Calculated properties

ωB97M-V//ωB97X-D3(BJ) run on gas-phase dissociation VHEt3⁺ (rearranged) → VEt3 + H⁺ (remark: not checked against measurements) finished: E_diss at 0 K = 10.01 eV